Simulation summary

r²SCAN predicts that NaBa₃TaO₆ [R-3c, No. 167] (at 600 kelvin) has a median mean free path of heat carriers of 16 nm, a median v_g of heat-carrying phonons of 2.4 km/s and a median τ_ph (heat carriers) of 6.1 ps.
r²SCAN gives Zr3GeO8 [I-42m] (at 600 K) a median mean free path of heat carriers of 3.9 nm, a median v_g of heat-carrying phonons of 3.5 km/s and a median τ_ph (heat carriers) of 1.0 ps.
r²SCAN predicts that Al₆Ge₅ [R-3c, No. 167] (at 600 kelvin) has a median mean free path of heat carriers of 73 nm, a median v_g of heat-carrying phonons of 3.0 km/s and a median τ_ph (heat carriers) of 20 ps.
r²SCAN predicts that Cr₅Ge₃ [I4/mcm, No. 140] (at 600 kelvin) has a median mean free path of heat carriers of 3.4 nm, a median v_g of heat-carrying phonons of 2.3 km/s and a median τ_ph (heat carriers) of 1.4 ps.
r²SCAN gives LiB₁₃C₂ [Imma, No. 74] (at 600 kelvin) a median mean free path of heat carriers of 13 nm, a median v_g of heat-carrying phonons of 7.6 km/s and a median τ_ph (heat carriers) of 1.7 ps.
r²SCAN+rVV10 predicts that CsRbAuSb [P2₁/m, No. 11] (at 300 kelvin) has a median mean free path of heat carriers of 9.7 nm, a median v_g of heat-carrying phonons of 1.2 km/s and a median τ_ph (heat carriers) of 7.5 ps.
r²SCAN+U predicts that AlWO4 [Cmmm] (at 300 K) has a median mean free path of heat carriers of 68 nm, a median v_g of heat-carrying phonons of 4.0 km/s and a median τ_ph (heat carriers) of 15 ps.
r²SCAN predicts that YAl3O6 [C2/c] (at 300 K) has a median mean free path of heat carriers of 37 nm, a median v_g of heat-carrying phonons of 4.3 km/s and a median τ_ph (heat carriers) of 7.7 ps.
r²SCAN predicts that PdP₂O₇ [P2₁/c, No. 14] (at 300 kelvin) has a median mean free path of heat carriers of 91 nm, a median v_g of heat-carrying phonons of 3.5 km/s and a median τ_ph (heat carriers) of 21 ps.
r²SCAN+rVV10 predicts that TlTmSe₂ [R-3m, No. 166] (at 300 kelvin) has a median mean free path of heat carriers of 10 nm, a median v_g of heat-carrying phonons of 1.5 km/s and a median τ_ph (heat carriers) of 7.3 ps.
r²SCAN+U gives LaTi(PO₄)₂ [C2, No. 5] (at 600 kelvin) a median mean free path of heat carriers of 4.5 nm, a median v_g of heat-carrying phonons of 2.9 km/s and a median τ_ph (heat carriers) of 1.6 ps.
r²SCAN+rVV10 predicts that GaS [C2/m] (at 600 K) has a median mean free path of heat carriers of 26 nm, a median v_g of heat-carrying phonons of 2.1 km/s and a median τ_ph (heat carriers) of 11 ps.